Computed values

At the HSE06 level, orthorhombic Sn₂GePb₅ (Imm2, orthorhombic) (remark: doubtful: it includes the strain energy of another functional's geometry) shows an E_form of 0.2 eV/atom.
According to GAM, PtSn2V2S10 (P-3m1) (remark: doubtful: it includes the strain energy of another functional's geometry) has an E_form of -0.2 eV/atom.
At the r2SCAN level, hexagonal Nb₄HgAlC₂ (P6̄m2, hexagonal) shows an E_form of -0.5 eV/atom.
At the r2SCAN level, monoclinic AgSi₂Bi₂As (Cc, monoclinic) shows an E_form of 0.3 eV/atom.
According to OFR2, tetragonal La₂Ag₄Al₃Si (P4̄m2, tetragonal) (remark: doubtful: it includes the strain energy of another functional's geometry) has an E_form of -0.4 eV/atom.
At the HSE06 level, orthorhombic Nb₈Pt (Fmmm, orthorhombic) shows an E_form of -0.2 eV/atom.
At the MS1 level, AlScGe2O7 (C2) (remark: doubtful: it includes the strain energy of another functional's geometry) shows an E_form of -2.5 eV/atom.
At the LDA level, tetragonal ZnSnO₃ (zinc metastannate) (P4/mbm, tetragonal) shows an E_form of -1.5 eV/atom.
According to rVV10, monoclinic C₄H₈N₂Se₄ (C2/m, monoclinic) has an E_form of 0.1 eV/atom.
According to r2SCAN+D3(BJ), monoclinic NbSn₄S₈Se₂ (C2/m, monoclinic) has an E_form of -0.6 eV/atom.
At the HSE06 level, Ir2GeB2 (I4/mmm) (remark: doubtful: it includes the strain energy of another functional's geometry) shows an E_form of -0.2 eV/atom.
At the RPA@r2SCAN level, tetragonal PdNi₂Sn (P4/mmm, tetragonal) (remark: doubtful: it includes the strain energy of another functional's geometry) shows an E_form of -0.3 eV/atom.